First-principles data

formula  symmetry  system  theory  remark  result
bare (111)-oriented copper surface  -  surface Cu atom (bonded to 9 Cu, and to O of the adsorbate; 0.2 Å above the adsorbate-free surface's top heavy atom; one of 2 alike) beside intact adsorbed Hf(OtBu)4, coverage 0.67 per nm²  r2SCAN+rVV10  -  shortest bond length Cu-Cu 2.52 Å; longest bond length Cu-Cu 2.68 Å; bond length Cu-O (to the adsorbate) 2.05 Å
monoclinic HfO₂  -  nearest-neighbor Nb_Hf–C_O pair, charge +2, spin 1/2, on the O site with 3 Hf at a mean 2.08 Å, about C1 symmetry, nucleus: Nb with 6 O at 1.99 to 2.19 Å and 1 C at 2.02 Å, part of the defect, 2.02 Å from the atom with the most spin  PBEsol on HSE06 geometries  not checked against measurements  quadrupole coupling eQVzz/h of ⁹³Nb 122 MHz
α-cristobalite SiO2(101) with 4.9 single silanols per nm²  -  band of the Si-O stretch of O bonded to Hf and Si (mixed with the Hf-O stretch of O bonded to Hf and Si; motion of the slab's own bonds; one mode per cell) at the reacting site after the step O-HfCl3* + HCOOH → O-HfCl2(O2CH)* + HCl (earlier: HfCl4 binds at O-H and loses Cl as HCl), 1.6 nm² cell  rev-vdW-DF2  not checked against measurements; the product may have lower forms  infrared intensity (per cell, field normal to the surface) 350 km/mol
a-In-Ga-O (cation ratio In:Ga = 3:1)  -  In atom (bonded to 6 O; to 5 O without the defect; 3.78 Å from the defect) at an O vacancy holding two H (charge +2; as one H on metal and a hydroxyl; the missing O was bonded to 3 In and 1 Ga; nearest metals Ga at 2.0 Å, In at 2.1 Å, In at 2.2 Å, In at 2.4 Å and In at 3.6 Å)  HSE06 on r2SCAN geometries  such values missed their lab check, which had only other elements; a learned potential made the glass; the sign means little, as η is near 1  quadrupole coupling C_Q of ¹¹⁵In -140 MHz
VN  Fm-3m  in tension along [111], other stresses relaxed  r²SCAN  in r2SCAN the structure is unstable, or nearly so, even before it's strained  transverse strain (perpendicular to the load and to [1-10], at 1% tensile strain) -0.3 %; transverse strain (perpendicular to the load and to [1-10], at 2.5% tensile strain) -0.8 %; transverse strain (perpendicular to the load and to [1-10], at 5% tensile strain) -1.5 %; transverse strain (perpendicular to the load and to [1-10], at 7.5% tensile strain) -2.3 %; transverse strain (perpendicular to the load and to [1-10], at 10% tensile strain) -3.1 %; transverse strain (perpendicular to the load and to [1-10], at 12.5% tensile strain) -3.9 %
gaseous MoBr2(CO)3  -  name: dibromotricarbonylmolybdenum  binary-encounter-Bethe (BEB) theory on G0W0 levels//ωB97X-D3(BJ)  not checked against measurements; a ground state's spin is unsure  total electron-impact ionization cross section at 70 eV 22.4 Å²; total electron-impact ionization cross section at 100 eV 21.9 Å²; total electron-impact ionization cross section at 200 eV 17.5 Å²; total electron-impact ionization cross section at 500 eV 10.4 Å²; total electron-impact ionization cross section at 1000 eV 6.33 Å²
amorphous mixed oxide of indium, gallium and zinc in the atomic proportions 5:1:6  -  In atom (bonded to 5 O; 3.44 Å from the defect) at interstitial H (charge +1; as a hydroxyl; nearest metals Zn at 2.4 Å, Ga at 2.6 Å, Zn at 2.6 Å, Zn at 2.7 Å and In at 2.8 Å)  r²SCAN  such values missed their lab check, which had only other elements; a learned potential made the glass  quadrupole coupling C_Q of ¹¹⁵In 135 MHz; field-gradient asymmetry η 0.51
gas-phase reaction Ru(dmbd)(CO)2 + Si(CH3)(OSiH3)3 → Ru(Si(OSiH3)3)(dmbd)(CH3)(CO)2  -  second reactant: a molecular model of a methyl; surface modeled: a low-k organosilicate; dmbd: 2,3-dimethylbutadiene  ωB97M-V//ωB97X-D3(BJ)  not checked against measurements; the pair has a much lower bound form, so the molecule may stay on the site instead  reaction enthalpy at 298 K -16.1 kJ/mol; Gibbs energy of reaction at 100 °C and 1 bar 66.0 kJ/mol; Gibbs energy of reaction at 200 °C and 1 bar 88.0 kJ/mol; Gibbs energy of reaction at 300 °C and 1 bar 109.7 kJ/mol; Gibbs energy of reaction at 400 °C and 1 bar 131.1 kJ/mol